First-principles data

| compound | system | method | remark | result |
|---|---|---|---|---|
| 4H-SiC | carbon-carbon pair (C_Si–C_i), 4H polytype, charge -1, spin 1/2, on the quasi-cubic site of Si, about Cs symmetry, nucleus: C with 1 C at 1.58 Å and 3 Si at 1.84 to 1.94 Å, 2.4 Å from the atom with the most spin, mean of 2 alike | r²SCAN on HSE06 geometries | - | N↑ − N↓ in the atom's Voronoi cell 0.042 electrons |
| monoclinic HfO2(001) sandwiched between TaN(001) electrodes | interstitial H (1.8 Å into the monoclinic HfO2(001) from the electrode's outer plane; nearest its centre are H at 0.0 Å, Ta at 1.9 Å and Hf at 2.0 Å) in a stack | PBEsol on r²SCAN geometries | atoms' shifts narrowly missed their lab check; one small model of the interface; the stack has a lower, rebuilt form | defect-induced initial-state ΔE_B(Ta 4f) for one atom at a distance of 3.5 Å from the defect center 0.08 eV; defect-induced Ta 4f core-level binding energy shift (initial-state approximation, single atom at 3.6 Å from the defect centre, lower-valued of 2 groups there) 0.04 eV; initial-state Ta 4f BE shift due to the defect for the atom with the higher of 2 distinct values 3.6 Å from its center 0.11 eV; defect-induced initial-state ΔE_B(O 1s) for one atom at a distance of 3.6 Å from the defect center 0.22 eV |
| bare Si(100)-p(2×2) with buckled dimers | reaction Sn(NMe2)4 → Sn(NMe2)3* + NMe2* (dissociative adsorption), computational cell spanning 1.18 nm^2 | r²SCAN+rVV10 | its k-points omit Γ, so the gap may be too wide | highest occupied level of the slab relative to the vacuum level before the reaction -5.35 eV; lowest unoccupied eigenvalue of the slab prior to the step (E_vac = 0) -4.91 eV |
| a-InGaO (In:Ga = 2:1) | O atom (bonded to 2 In and 1 Ga; 3.05 Å from the defect) at an O vacancy holding two H (charge 0; as two H on metals; the missing O was bonded to 1 In and 2 Ga; nearest metals Ga at 2.0 Å, Ga at 2.1 Å, In at 2.4 Å, In at 2.9 Å and Ga at 3.6 Å) | r2SCAN | such values missed their lab check; a learned potential made the glass | ¹⁷O quadrupole coupling constant (C_Q) 4.64 MHz; EFG asymmetry parameter η 0.58 |